DFT results

Formula	Symmetry	Case	Functional	Remark	Result
HfRhAs	Pnma, orthorhombic	-	r2SCAN	-	DOS within ~0.4 eV of E_F 0.218 states/eV per atom
AcScTeO6	P312	-	r2SCAN	-	mean atomic volume 14.8 Å³ per atom
Y2Rh3Cu	R-3m, rhombohedral	-	MACE-MPA-0 (machine-learned potential)	-	formation energy from the elements -0.64 eV/atom
Hf4Bi7Sb	I-42m, tetragonal	-	OFR2	-	formation energy from the elements -0.13 eV/atom
NbV5	P-3m1, trigonal	(10-10)-oriented surface, 7.4 Å film	AM05	doubtful: it includes the strain energy of another functional's geometry	surface energy 3.02 J/m²
Sr3GeO	Pnma, orthorhombic	(100)-oriented surface, 3.5 Å film	PBEsol	-	surface energy 0.71 J/m²
Au4Ag3Al	P4/mmm, tetragonal	-	r2SCAN	-	DOS within ~0.2 eV of E_F 0.261 states/eV per atom
FrAsSe3	P21, monoclinic	(100)-oriented surface, 19.8 Å film	sX-LDA	-	calculated bandgap 1.13 eV
Zr5FePt2	Pbam, orthorhombic	(010)-oriented surface, 10.3 Å film	HISS	-	calculated bandgap 0.00 eV
La3Y2	-	(10-11)-cut slab, about 9 Å thick ({733} on the underlying cubic axes)	PBEsol	-	DOS within ~0.2 eV of E_F 1.739 states/eV per atom
CmAs	Fm-3m, cubic	(001)-oriented surface, 5.8 Å film	HISS	-	calculated bandgap 0.00 eV
Ga8Se3S5	P1, triclinic	neutral gallium vacancy (V_Ga) (site 2 of 8), 32-atom cell, from the pure elements	PBEsol+D3	doubtful: it includes the strain energy of another functional's geometry	E_form 2.25 eV
TiRh5	Cmmm, orthorhombic	-	PET-OMAD-S (machine-learned potential)	-	lowest ω_opt(Γ) (< 0 if imaginary) 141.7 cm^-1
CaRhGe2	C2/m	neutral Rh vacancy, 32-atom cell, from the pure elements	HSE06	doubtful: it includes the strain energy of another functional's geometry	E_form 2.33 eV
Pu4SO3F4	I-42m, tetragonal	-	PBEsol+U	-	magnetic moment per atom 1.67 μB per atom
Ac2SiBr2	P-3m1, trigonal	ultrathin sheet, 1 layer	HISS	-	electron affinity χ 4.01 eV
Ba2TeH2	I4/mmm	(100) surface, 13.0 Å film	PBEsol	-	surface energy 0.79 J/m²
WCo2Ni	P4/mmm, tetragonal	-	vdW-DF3-opt2	-	DOS within ~0.4 eV of E_F 0.821 states/eV per atom
Ba2WO5	Pnma, orthorhombic	titanium incorporated on the tungsten sublattice (Ti_W), 1 in 4	HSE06	doubtful: it includes the strain energy of another functional's geometry	substitution energy E_sub 1.82 eV
Sr2MgAg4Ga3	P-4m2	-	HSE06	-	DOS within ~0.4 eV of E_F 0.430 states/eV per atom
CaCuO2	Cmcm	(001) surface, 7.7 Å film	PBEsol	-	electron affinity χ 3.75 eV
CsCl-type cobalt monosilicide	-	-	PBEsol+DMFT	-	long-time d-shell moment in the paramagnet (maximum over sites) 0.265 Bohr magnetons; largest equal-time local magnetic moment of any d shell 1.314 Bohr magnetons
MgHfBi	I4/mmm, tetragonal	cadmium incorporated on the magnesium sublattice (Cd_Mg), 10% Cd	r2SCAN	-	unit-cell edge length a 4.401 angstrom; c 15.03 angstrom; mean dopant-site bond length (CN = 9) 3.121 angstrom; relative change in volume per atom 0.321 %
Zn2SSe	Pm, monoclinic	-	r2SCAN	-	unit-cell edge length a 6.770 angstrom; b 3.909 angstrom; c 9.566 angstrom